Relaxed structures from a DFT study of an Al vacancy near the interface of Si3N4 on the polar faces of Al0.25Ga0.75N

They can include metastable forms and reference structures, such as a clean host or a free molecule. Learned potentials proposed many of the starting structures, and made any amorphous part.

A periodic cell (Al19Ga55H21N146Si50, charge +4, net moment 1 μB), relaxed in r2SCAN:
291
Lattice="11.4786 0 0 -0.4415 11.4701 0 -0.3003 -0.2072 23.7841" pbc="T T T"
H 7.426 10.183 0.042
N 10.2 1.207 0.483
N 0.044 6.644 0.558
N 9.179 4.423 0.688
N 7.005 2.008 0.816
N 3.831 2.735 0.831
N 0.748 3.532 0.842
N 6.087 5.045 0.776
N 2.122 8.898 0.831
N 10.581 9.683 0.843
N 4.311 11.095 0.782
N 8.299 7.387 0.947
N 5.26 8.041 0.913
N 1.63 0.418 1.007
N 3.1 5.822 1.024
N 7.498 10.4 1.03
Ga 8.773 2.516 1.218
Ga 6.586 0.278 1.313
Al 0.395 1.698 1.348
Ga 10.139 7.86 1.332
Al 9.277 10.976 1.317
Ga 3.355 0.927 1.371
Ga 5.686 3.215 1.379
Ga 10.955 4.89 1.395
Ga 7.838 5.58 1.442
Ga 1.778 7.06 1.389
Ga 3.902 9.308 1.407
Al 0.852 10.177 1.431
Ga 2.564 4.102 1.45
Al 4.774 6.28 1.468
Ga 6.981 8.624 1.591
N 8.81 2.534 3.248
N 9.256 10.938 3.248
N 0.362 1.766 3.278
N 10.98 4.865 3.317
N 10.101 7.851 3.308
N 6.569 0.223 3.366
N 3.496 0.977 3.394
N 5.665 3.348 3.357
N 2.576 4.055 3.409
N 7.827 5.563 3.376
N 4.827 6.372 3.417
N 1.752 7.148 3.419
N 3.91 9.348 3.381
N 0.904 10.066 3.368
N 6.915 8.623 3.518
Ga 4.367 11.155 3.651
Ga 1.676 0.452 3.872
Ga 10.102 1.254 3.929
Ga 7.02 2.058 3.873
Ga 9.215 4.311 3.935
Al 3.041 5.829 3.906
Ga 10.575 9.64 3.931
Ga 7.494 10.433 3.945
Ga 3.917 2.786 3.962
Ga 0.803 3.53 3.958
Al 6.094 5.086 3.978
Ga -0.026 6.625 3.996
Ga 8.331 7.349 3.985
Al 2.203 8.87 4.022
Al 5.168 8.12 4.051
N 2.992 5.806 5.846
N 1.692 0.446 5.87
N 10.089 1.219 5.89
N 7.014 2.011 5.868
N 3.92 2.761 5.915
N 0.771 3.534 5.923
N 9.264 4.34 5.894
N 6.094 5.078 5.868
N 8.289 7.395 5.927
N 10.633 9.627 5.89
N 7.476 10.45 5.904
N -0.006 6.583 5.954
N 4.945 8.233 6.015
N 2.424 8.818 6.016
Ga 8.817 2.563 6.509
Ga 5.686 3.287 6.546
Ga 2.543 4.066 6.536
Al 10.994 4.818 6.528
Ga 7.869 5.577 6.508
Al 1.758 7.041 6.531
Ga 10.112 7.87 6.546
Ga 6.934 8.684 6.532
Al 6.959 0.349 6.619
Ga 0.34 1.75 6.566
Ga 4.72 6.29 6.553
N 3.873 9.219 6.571
Ga 0.925 10.134 6.585
Ga 9.315 10.887 6.55
Ga 3.203 1.206 6.653
N 3.904 9.222 8.125
N 6.542 0.194 8.388
N 8.755 2.478 8.443
N 10.991 4.762 8.418
N 7.824 5.533 8.435
N 1.723 7.035 8.399
N 6.936 8.607 8.443
N 3.422 0.974 8.505
N 0.42 1.671 8.523
N 5.633 3.261 8.49
N 2.61 3.962 8.489
N 4.814 6.258 8.486
N 10.105 7.891 8.477
N 0.863 10.161 8.523
N 9.22 10.89 8.486
Ga 4.31 11.07 8.948
Ga 9.2 4.297 9.042
Ga -0.055 6.568 9.045
Ga 8.318 7.332 9.021
Al 5.228 8.022 8.977
Ga 10.085 1.214 9.127
Ga 6.984 2.006 9.117
Al 3.915 2.751 9.132
Al 6.116 5.007 9.07
Ga 3.013 5.765 9.128
Ga 2.13 8.794 9.082
Ga 7.452 10.364 9.106
Al 1.694 0.415 9.195
Ga 0.831 3.491 9.153
Ga 10.56 9.661 9.21
N 8.331 7.36 10.918
N 5.186 8.066 10.858
N 4.268 10.989 10.893
N 3.906 2.726 11.013
N 9.188 4.29 10.952
N 6.122 4.974 10.956
N -0.026 6.617 10.955
N 2.186 8.773 11.039
N 7.431 10.388 11.035
N 1.676 0.423 11.085
N 10.064 1.272 11.056
N 7.033 1.954 11.057
N 0.814 3.467 11.145
N 2.958 5.794 11.066
N 10.556 9.73 11.204
Ga 10.955 4.845 11.549
Ga 6.455 0.133 11.562
Al 8.787 2.56 11.591
Ga 7.859 5.602 11.596
Ga 4.779 6.25 11.556
Ga 10.087 7.877 11.61
Ga 6.968 8.57 11.551
Al 3.922 9.234 11.592
Ga 3.472 0.909 11.681
Al 0.345 1.678 11.673
Ga 5.672 3.205 11.65
Al 1.659 7.041 11.68
Ga 2.599 4.006 11.786
Ga 9.132 11.002 11.782
Ga 0.937 10.083 11.873
H 3.673 1.017 13.244
H 0.226 1.485 13.247
N 6.098 -0.003 13.392
N 8.927 2.935 13.389
N 6.96 8.272 13.432
N 10.767 5.193 13.46
N 8.049 5.761 13.504
N 4.979 6.103 13.456
N 1.391 7.12 13.549
N 9.977 7.808 13.493
N 4.046 8.682 13.533
N 5.584 3.123 13.749
N 2.984 4.211 13.706
N 9.038 -0.033 13.786
N 1.555 9.807 13.796
H 6.565 3.367 13.945
H -0.049 4.526 13.888
H 4.245 9.617 13.93
Si 9.123 4.556 13.951
Si 8.38 7.41 14.012
Si 5.475 7.621 14.048
Si -0.233 6.833 14.126
Si 4.603 4.649 14.244
H 0.443 2.665 14.311
Si 2.374 8.328 14.319
Si 5.661 1.323 14.448
H 9.338 10.948 14.353
Si 6.969 11.144 14.46
Si 8.854 1.7 14.56
N 0.527 3.412 15.013
N 7.281 1.348 15.134
Si 0.888 10.598 15.094
Si 2.117 3.953 15.176
N 1.536 0.806 15.356
N 10.667 10.657 15.519
N 9.171 4.315 15.618
N 4.664 0.509 15.744
N 8.45 7.857 15.711
N 10.098 1.838 15.763
N 3.309 2.8 15.767
N 5.678 7.653 15.752
N 6.576 10.168 15.776
N -0.397 6.798 15.871
Si 10.588 3.466 16.049
N 4.73 4.845 15.961
N 2.805 8.046 16
Si -0.1 0.811 16.13
Si 3.029 1.172 16.119
H 9.002 5.11 16.221
N 1.943 5.294 16.265
Si 7.026 8.585 16.304
Si 4.366 7.949 16.748
N 1.277 10.023 16.729
Si 9.79 7.593 16.755
Si 5.275 10.878 16.775
H 6.448 2.083 16.941
Si 4.578 3.378 16.876
Si 0.475 5.775 17.025
Si 3.443 5.427 17.066
Si -0.372 10.201 17.143
N 4.232 9.602 17.365
N 11.068 4.225 17.477
Si 2.499 9.18 17.452
N 5.71 2.373 17.588
H 6.8 6.057 17.711
N 2.601 1.369 17.773
N 10.288 8.927 17.79
N -0.13 0.326 17.854
N 6.849 0.129 18.025
N 3.49 4.014 18.047
N 9.39 6.446 17.953
N 4.059 6.724 17.959
N 7.071 8.774 18.012
H 1.918 0.689 18.094
H 8.745 2.153 18.499
N 0.592 6.767 18.454
Si 7.921 6.005 18.664
Si 7.37 10.368 18.735
Si 2.662 2.74 18.803
Si 10.057 3.9 18.921
Si 5.926 1.278 19.025
N 9.644 2.218 18.971
N 8.353 4.44 19.209
Si 10.554 6.529 19.242
N 2.106 8.866 19.185
Si 10.359 0.696 19.266
N 8.975 10.686 19.351
Si 10.104 9.311 19.495
Si 6.498 8.138 19.582
Si 4.271 6.303 19.69
N 4.981 -0.048 19.818
N 1.292 3.043 19.823
Si 1.599 7.287 19.797
N 10.924 4.993 19.948
N 3.809 2.321 19.981
N 5.417 4.918 20.019
N 2.559 5.873 20.124
N 7.492 6.876 20.121
N 4.887 7.944 20.135
N 6.397 2.488 20.242
N 9.89 7.792 20.186
N 6.637 9.77 20.178
N 2.138 0.341 20.348
Si 7.112 4.055 20.302
N -0.031 9.905 20.446
Si 1.709 10.083 20.422
Si 1.121 4.674 20.472
Si 3.768 0.756 20.647
Si 4.894 3.386 20.617
Si 4.778 9.748 20.659
Si 1.119 1.609 20.905
N 10.981 0.952 20.993
H -0.395 10.711 20.97
Si 8.685 7.4 21.34
N 0.705 7.389 21.425
H 0.162 8.254 21.38
N 3.128 9.898 21.529
Si 7.251 10.118 21.775
N 8.358 0.307 22.01
N 7.342 4.338 22.046
H 7.542 0.886 22.238
N 0.779 4.846 22.195
N 9.544 6.054 22.238
N 8.194 8.773 22.207
N 4.058 0.96 22.336
N 4.505 3.669 22.276
N 5.524 10.165 22.272
Si 9.801 1.274 22.35
N 1.657 2.303 22.402
N 10.101 3.051 22.387
H 5.465 6.169 22.403
Si -0.162 6.26 22.499
Si 8.956 4.428 22.688
Si 5.762 4.777 22.794
Si 4.041 10.842 22.79
Si 3.413 2.439 22.882
Si 0.362 3.365 22.894
H 1.858 8.656 23.59
H 10.243 9.458 23.601
H 7.931 7.362 23.72
H 5.03 7.873 23.676

A periodic cell (Al19Ga55H21N146Si50, charge +2, net moment 1 μB), relaxed in r2SCAN:
291
Lattice="11.4786 0 0 -0.4415 11.4701 0 -0.3003 -0.2072 23.7841" pbc="T T T"
H 7.296 10.285 0.051
N 10.202 1.212 0.483
N 0.049 6.654 0.555
N 9.179 4.429 0.686
N 6.998 2.008 0.826
N 3.833 2.738 0.835
N 0.749 3.538 0.842
N 6.086 5.061 0.772
N 10.58 9.697 0.846
N 4.314 11.105 0.783
N 8.297 7.404 0.942
N 5.242 8.072 0.942
N 2.139 8.919 0.867
N 1.643 0.427 1.011
N 3.101 5.833 1.009
N 7.472 10.429 1.038
Ga 8.766 2.52 1.226
Ga 10.14 7.871 1.333
Al 9.26 10.983 1.312
Ga 6.544 0.296 1.396
Ga 3.376 0.921 1.413
Al 0.402 1.7 1.353
Ga 5.686 3.228 1.382
Ga 2.57 4.111 1.447
Ga 10.957 4.897 1.394
Ga 7.838 5.594 1.436
Ga 1.787 7.077 1.393
Al 0.853 10.191 1.446
Al 4.77 6.301 1.469
Ga 3.91 9.367 1.498
Ga 6.977 8.644 1.589
N 8.813 2.545 3.248
N 9.246 10.947 3.243
N 0.361 1.773 3.276
N 10.979 4.876 3.314
N 10.1 7.862 3.307
N 6.548 0.243 3.393
N 3.5 0.992 3.393
N 5.666 3.368 3.353
N 2.572 4.074 3.401
N 7.828 5.576 3.37
N 4.822 6.389 3.417
N 1.754 7.161 3.421
N 0.898 10.075 3.377
N 6.913 8.634 3.518
N 3.915 9.402 3.45
Ga 1.686 0.466 3.886
Ga 10.104 1.261 3.933
Ga 7.019 2.074 3.888
Ga 9.214 4.32 3.939
Al 3.039 5.84 3.917
Ga 10.568 9.655 3.936
Ga 3.913 2.801 3.964
Ga 0.804 3.537 3.958
Al 6.092 5.102 3.974
Ga -0.025 6.636 3.997
Ga 8.328 7.363 3.985
Al 2.206 8.885 4.039
Ga 7.478 10.453 3.954
Ga 4.361 11.211 3.996
Al 5.161 8.141 4.064
N 2.987 5.803 5.849
N 1.726 0.451 5.873
N 10.108 1.226 5.889
N 7.023 2.026 5.871
N 3.919 2.781 5.909
N 0.771 3.538 5.917
N 9.262 4.338 5.894
N 6.1 5.092 5.86
N 8.289 7.403 5.926
N 10.613 9.644 5.893
N 7.441 10.469 5.909
N -0.014 6.586 5.952
N 4.94 8.22 6.026
N 2.409 8.806 6.027
Al 6.738 0.318 6.527
Ga 3.408 1.058 6.54
Ga 8.808 2.542 6.51
Ga 5.686 3.296 6.53
Ga 2.551 4.039 6.533
Al 10.991 4.814 6.525
Ga 7.872 5.58 6.506
Al 1.752 7.034 6.533
Ga 10.109 7.882 6.546
Ga 6.932 8.696 6.532
Ga 9.273 10.911 6.549
Ga 0.384 1.741 6.559
Ga 4.718 6.285 6.553
N 3.86 9.188 6.588
Ga 0.915 10.15 6.579
N 3.898 9.206 8.129
N 6.533 0.193 8.368
N 8.759 2.483 8.443
N 10.991 4.765 8.414
N 7.825 5.538 8.432
N 1.718 7.035 8.397
N 6.935 8.611 8.443
N 3.435 0.966 8.466
N 0.422 1.674 8.516
N 5.636 3.264 8.475
N 2.608 3.965 8.482
N 4.817 6.257 8.482
N 10.105 7.895 8.476
N 0.86 10.162 8.518
N 9.216 10.895 8.485
Ga 4.309 11.08 8.948
Ga 9.2 4.297 9.039
Ga -0.057 6.569 9.044
Ga 8.317 7.338 9.021
Al 5.228 8.02 8.977
Ga 10.089 1.218 9.117
Ga 6.982 1.994 9.092
Al 3.911 2.737 9.101
Ga 0.836 3.492 9.147
Al 6.116 5.002 9.065
Ga 3.013 5.763 9.121
Ga 2.126 8.795 9.079
Ga 7.437 10.385 9.087
Al 1.714 0.425 9.161
Ga 10.558 9.671 9.206
N 6.125 4.974 10.947
N 8.334 7.363 10.917
N 5.19 8.069 10.855
N 4.268 10.989 10.894
N 10.065 1.275 11.048
N 7.034 1.955 11.042
N 3.903 2.729 10.985
N 9.19 4.294 10.95
N 2.959 5.806 11.046
N -0.025 6.619 10.952
N 2.187 8.778 11.035
N 7.427 10.393 11.026
N 1.682 0.426 11.06
N 0.813 3.468 11.133
N 10.557 9.735 11.203
Ga 10.962 4.843 11.545
Ga 6.97 8.576 11.548
Ga 6.451 0.14 11.564
Al 8.784 2.56 11.582
Ga 5.664 3.202 11.642
Ga 7.856 5.601 11.594
Ga 4.777 6.249 11.555
Ga 10.091 7.88 11.609
Al 3.925 9.237 11.59
Ga 3.472 0.923 11.668
Al 0.351 1.678 11.655
Al 1.665 7.043 11.677
Ga 2.599 4.021 11.798
Ga 9.127 11.008 11.773
Ga 0.944 10.094 11.866
H 3.669 1.025 13.233
H 0.236 1.456 13.226
N 6.083 0.005 13.394
N 8.935 2.933 13.382
N 5.003 6.102 13.445
N 6.969 8.272 13.43
N 10.787 5.188 13.458
N 8.067 5.759 13.499
N 1.386 7.146 13.537
N 9.984 7.807 13.492
N 4.053 8.684 13.53
N 5.57 3.125 13.718
N 2.948 4.264 13.656
N 9.024 -0.027 13.785
N 1.568 9.824 13.793
H 6.544 3.378 13.932
H -0.025 4.522 13.888
Si 9.139 4.553 13.943
H 4.254 9.619 13.926
Si 8.387 7.408 14.007
Si 5.483 7.611 14.041
Si -0.22 6.832 14.12
Si 4.55 4.649 14.213
H 0.444 2.638 14.306
Si 2.378 8.335 14.31
H 9.321 10.951 14.349
Si 5.62 1.334 14.455
Si 6.952 11.159 14.462
Si 8.843 1.705 14.561
N 0.546 3.383 15.005
N 7.265 1.361 15.129
Si 2.168 3.892 15.126
Si 0.893 10.601 15.095
N 1.529 0.801 15.37
N 10.667 10.645 15.518
N 9.192 4.307 15.608
N 3.372 2.736 15.707
N 5.684 7.652 15.747
N 8.457 7.852 15.709
N 4.661 0.464 15.759
N 10.094 1.828 15.761
N 6.582 10.169 15.776
N 4.708 4.835 15.94
N -0.388 6.788 15.867
Si 10.61 3.45 16.035
N 2.807 8.045 15.992
Si -0.099 0.803 16.13
Si 3.022 1.176 16.143
H 9.025 5.1 16.215
N 1.947 5.252 16.244
Si 7.03 8.584 16.297
Si 9.799 7.582 16.748
Si 4.367 7.928 16.743
N 1.279 10.013 16.733
Si 4.539 3.345 16.841
Si 5.269 10.862 16.773
H 6.43 2.07 16.934
Si 0.497 5.75 17.007
Si 3.44 5.395 17.052
Si -0.371 10.193 17.141
Si 2.505 9.167 17.447
N 4.24 9.577 17.378
N 11.07 4.209 17.472
N 5.699 2.368 17.585
H 6.803 6.049 17.706
N 2.597 1.351 17.793
N 10.293 8.915 17.789
N -0.145 0.311 17.854
N 9.394 6.434 17.944
N 4.05 6.705 17.95
N 6.851 0.119 18.029
N 7.078 8.768 18.009
N 3.494 4.006 18.055
H 2.032 0.617 18.194
N 0.603 6.75 18.443
H 8.75 2.141 18.493
Si 7.925 5.996 18.658
Si 7.371 10.361 18.736
Si 2.667 2.736 18.794
Si 10.061 3.889 18.914
Si 5.922 1.278 19.012
N 9.642 2.207 18.978
N 8.355 4.432 19.207
Si 10.564 6.516 19.227
N 2.107 8.857 19.188
Si 10.36 0.684 19.267
N 8.977 10.673 19.361
Si 10.11 9.299 19.492
Si 6.499 8.128 19.575
Si 4.269 6.285 19.675
N 4.981 -0.055 19.821
N 1.292 3.034 19.827
Si 1.604 7.275 19.791
N 10.927 4.984 19.941
N 3.799 2.316 19.995
N 5.424 4.914 20.029
N 2.562 5.866 20.132
N 7.499 6.87 20.113
N 4.89 7.931 20.127
N 6.395 2.483 20.24
N 9.9 7.777 20.177
N 6.64 9.757 20.18
Si 7.108 4.051 20.299
N 2.14 0.325 20.372
N -0.029 9.895 20.449
Si 1.715 10.07 20.433
Si 1.125 4.663 20.469
Si 4.891 3.381 20.613
Si 3.772 0.752 20.653
Si 4.782 9.739 20.659
Si 1.124 1.604 20.908
N 10.984 0.944 20.997
H -0.392 10.705 20.967
Si 8.695 7.387 21.33
N 0.709 7.383 21.422
H 0.164 8.246 21.376
N 3.137 9.884 21.538
Si 7.261 10.1 21.777
N 8.366 0.291 22.02
N 7.345 4.336 22.044
N 0.779 4.841 22.192
N 9.551 6.046 22.234
N 8.207 8.755 22.2
H 7.551 0.856 22.284
N 4.068 0.953 22.34
N 4.507 3.665 22.277
N 5.533 10.152 22.276
Si 9.806 1.268 22.355
N 1.659 2.298 22.407
N 10.102 3.047 22.387
H 5.465 6.174 22.398
Si -0.157 6.258 22.498
Si 8.957 4.424 22.686
Si 5.76 4.781 22.788
Si 4.051 10.837 22.801
Si 3.419 2.43 22.889
Si 0.365 3.362 22.895
H 1.91 8.694 23.628
H 10.252 9.47 23.604
H 7.933 7.39 23.716
H 4.984 7.93 23.705

A periodic cell (Al19Ga55H21N146Si50, charge +1), relaxed in r2SCAN:
291
Lattice="11.4786 0 0 -0.4415 11.4701 0 -0.3003 -0.2072 23.7841" pbc="T T T"
H 7.253 10.324 0.06
N 10.201 1.217 0.482
N 0.052 6.663 0.555
N 9.178 4.437 0.686
N 6.994 2.01 0.816
N 3.834 2.745 0.836
N 0.749 3.543 0.842
N 6.084 5.073 0.773
N 4.313 11.114 0.786
N 8.295 7.416 0.945
N 2.15 8.935 0.893
N 10.579 9.705 0.852
N 1.647 0.433 0.996
N 3.102 5.844 0.995
N 5.231 8.093 0.965
N 7.461 10.444 1.043
Ga 8.755 2.525 1.236
Ga 10.14 7.881 1.34
Al 9.252 10.989 1.318
Ga 6.527 0.31 1.445
Ga 3.378 0.925 1.446
Al 0.408 1.7 1.357
Ga 5.688 3.232 1.39
Ga 10.958 4.902 1.398
Ga 7.837 5.605 1.44
Ga 1.794 7.091 1.403
Ga 2.575 4.123 1.45
Al 4.765 6.317 1.477
Al 0.856 10.204 1.458
Ga 6.972 8.659 1.599
Ga 3.914 9.405 1.565
N 8.813 2.552 3.249
N 9.238 10.953 3.246
N 0.363 1.777 3.276
N 10.978 4.883 3.315
N 10.1 7.869 3.311
N 6.529 0.256 3.408
N 3.507 1.005 3.389
N 5.668 3.38 3.352
N 2.57 4.089 3.399
N 7.828 5.585 3.371
N 4.817 6.4 3.421
N 1.755 7.17 3.425
N 0.896 10.084 3.384
N 6.911 8.642 3.525
N 3.918 9.442 3.503
Ga 1.703 0.476 3.903
Ga 10.106 1.265 3.937
Ga 7.017 2.077 3.901
Ga 9.212 4.325 3.943
Al 3.037 5.848 3.931
Ga 10.566 9.668 3.942
Ga 3.909 2.807 3.97
Ga 0.806 3.54 3.959
Al 6.089 5.111 3.976
Ga -0.024 6.643 4
Ga 8.325 7.373 3.99
Ga 7.458 10.471 3.963
Al 5.153 8.158 4.08
Al 2.21 8.899 4.056
Ga 4.357 11.27 4.216
N 1.76 0.453 5.881
N 10.119 1.228 5.891
N 7.028 2.031 5.878
N 3.917 2.788 5.911
N 0.771 3.538 5.916
N 9.261 4.337 5.896
N 6.103 5.096 5.861
N 2.982 5.799 5.858
N 8.287 7.406 5.931
N 10.601 9.651 5.898
N 7.412 10.481 5.918
N -0.021 6.583 5.955
N 4.94 8.198 6.042
N 2.387 8.789 6.037
Ga 3.575 0.946 6.448
Al 6.607 0.307 6.477
Ga 0.418 1.726 6.549
Ga 8.803 2.53 6.507
Ga 5.681 3.296 6.518
Ga 2.559 4.017 6.527
Al 10.99 4.807 6.523
Ga 7.873 5.58 6.505
Al 1.745 7.028 6.536
Ga 10.108 7.887 6.544
Ga 6.924 8.701 6.531
Ga 9.244 10.92 6.542
Ga 4.716 6.277 6.554
N 3.859 9.169 6.604
Ga 0.917 10.159 6.572
N 3.893 9.184 8.149
N 6.524 0.187 8.358
N 3.448 0.952 8.436
N 8.761 2.48 8.444
N 10.988 4.761 8.415
N 7.825 5.536 8.434
N 1.714 7.026 8.402
N 6.932 8.607 8.446
N 0.426 1.669 8.513
N 5.638 3.259 8.472
N 2.607 3.958 8.482
N 4.816 6.247 8.488
N 10.103 7.893 8.478
N 0.86 10.157 8.516
N 9.213 10.893 8.484
Ga 4.305 11.075 8.943
Ga 9.198 4.29 9.032
Ga -0.059 6.565 9.04
Ga 8.314 7.338 9.016
Al 5.226 8.011 8.977
Al 1.735 0.426 9.132
Ga 10.094 1.216 9.104
Ga 6.979 1.978 9.072
Al 3.909 2.714 9.071
Ga 0.838 3.485 9.136
Al 6.115 4.992 9.06
Ga 3.012 5.752 9.116
Ga 2.126 8.789 9.073
Ga 7.426 10.392 9.068
Ga 10.559 9.673 9.193
N 9.189 4.291 10.949
N 6.125 4.969 10.946
N 8.334 7.359 10.917
N 5.192 8.062 10.859
N 4.267 10.981 10.898
N 1.688 0.422 11.046
N 10.067 1.272 11.043
N 7.034 1.948 11.035
N 3.902 2.721 10.97
N 2.959 5.801 11.046
N -0.027 6.615 10.953
N 2.184 8.772 11.036
N 7.426 10.39 11.019
N 0.813 3.465 11.129
N 10.556 9.732 11.198
Ga 10.962 4.837 11.537
Ga 4.777 6.243 11.55
Ga 6.97 8.575 11.541
Ga 6.45 0.135 11.556
Al 0.356 1.671 11.64
Al 8.782 2.555 11.573
Ga 5.662 3.193 11.623
Ga 7.856 5.597 11.587
Ga 10.091 7.879 11.602
Al 3.924 9.231 11.584
Ga 3.475 0.919 11.656
Al 1.664 7.038 11.672
Ga 2.602 4.013 11.785
Ga 0.945 10.094 11.849
Ga 9.126 11.005 11.755
H 3.68 1.032 13.225
H 0.245 1.454 13.216
N 6.082 0 13.39
N 8.934 2.929 13.377
N 5.002 6.098 13.444
N 6.969 8.271 13.428
N 10.786 5.185 13.455
N 8.067 5.757 13.497
N 1.386 7.142 13.537
N 9.983 7.805 13.49
N 4.052 8.68 13.529
N 5.567 3.12 13.712
N 2.947 4.258 13.651
N 9.02 -0.027 13.783
N 1.567 9.821 13.793
H 6.542 3.372 13.921
H -0.026 4.52 13.882
Si 9.139 4.55 13.936
H 4.254 9.616 13.921
Si 8.386 7.405 14.002
Si 5.482 7.607 14.036
Si -0.221 6.83 14.114
Si 4.549 4.644 14.206
H 0.443 2.636 14.3
Si 2.376 8.334 14.306
H 9.317 10.949 14.342
Si 5.615 1.331 14.445
Si 6.95 11.159 14.459
Si 8.84 1.702 14.556
N 0.546 3.378 15.003
N 7.261 1.36 15.125
Si 2.168 3.89 15.12
Si 0.892 10.598 15.093
N 1.527 0.798 15.369
N 10.667 10.643 15.519
N 9.192 4.305 15.603
N 3.369 2.734 15.705
N 5.683 7.651 15.745
N 8.456 7.851 15.707
N 4.659 0.462 15.757
N 10.091 1.825 15.758
N 6.582 10.169 15.775
N 4.706 4.832 15.936
N -0.39 6.787 15.864
Si 10.609 3.448 16.03
N 2.806 8.044 15.991
Si -0.101 0.801 16.128
Si 3.021 1.173 16.141
H 9.027 5.099 16.207
N 1.946 5.25 16.24
Si 7.029 8.584 16.296
Si 9.799 7.581 16.746
Si 4.365 7.927 16.74
N 1.279 10.012 16.734
Si 4.537 3.343 16.837
Si 5.268 10.863 16.772
H 6.426 2.066 16.93
Si 3.44 5.393 17.048
Si 0.496 5.749 17.004
Si -0.371 10.193 17.141
Si 2.505 9.166 17.447
N 4.24 9.576 17.376
N 11.069 4.208 17.468
N 5.696 2.367 17.582
H 6.806 6.049 17.703
N 2.595 1.35 17.791
N 10.292 8.915 17.788
N -0.147 0.311 17.853
N 9.395 6.434 17.943
N 4.05 6.703 17.946
N 6.849 0.12 18.029
N 7.077 8.769 18.009
N 3.492 4.005 18.051
H 2.034 0.615 18.195
N 0.604 6.749 18.439
H 8.747 2.141 18.498
Si 7.926 5.996 18.657
Si 7.369 10.362 18.738
Si 2.669 2.735 18.794
Si 10.061 3.889 18.911
Si 5.917 1.28 19.013
N 9.643 2.207 18.976
N 8.355 4.432 19.206
Si 10.565 6.516 19.225
N 2.106 8.856 19.187
Si 10.361 0.685 19.27
N 8.976 10.674 19.36
Si 10.109 9.3 19.492
Si 6.499 8.129 19.577
Si 4.27 6.284 19.673
N 4.98 -0.056 19.82
N 1.296 3.034 19.827
Si 1.604 7.275 19.791
N 10.928 4.983 19.936
N 3.807 2.312 19.987
N 5.423 4.913 20.022
N 2.562 5.866 20.129
N 7.499 6.87 20.11
N 4.889 7.93 20.125
N 6.398 2.485 20.238
N 9.9 7.776 20.173
N 6.641 9.757 20.182
Si 7.109 4.053 20.301
N 2.141 0.327 20.372
N -0.029 9.896 20.447
Si 1.717 10.071 20.436
Si 1.125 4.663 20.47
Si 4.892 3.381 20.615
Si 3.774 0.751 20.657
Si 4.782 9.741 20.665
Si 1.124 1.605 20.912
N 10.984 0.945 20.999
H -0.392 10.706 20.965
Si 8.697 7.385 21.331
N 0.708 7.382 21.417
H 0.165 8.245 21.372
N 3.138 9.887 21.538
Si 7.261 10.099 21.783
N 8.366 0.29 22.023
N 7.344 4.342 22.044
N 0.778 4.843 22.191
N 9.553 6.047 22.23
N 8.208 8.753 22.195
H 7.557 0.843 22.329
N 4.071 0.956 22.339
N 4.506 3.667 22.274
N 5.532 10.152 22.276
Si 9.805 1.269 22.368
N 1.661 2.303 22.405
N 10.102 3.05 22.385
H 5.463 6.175 22.392
Si -0.154 6.261 22.505
Si 8.957 4.425 22.691
Si 5.757 4.785 22.795
Si 4.052 10.841 22.815
Si 3.421 2.43 22.898
Si 0.366 3.364 22.899
H 10.259 9.481 23.611
H 7.93 7.403 23.721
H 4.955 7.967 23.729
H 1.944 8.719 23.657
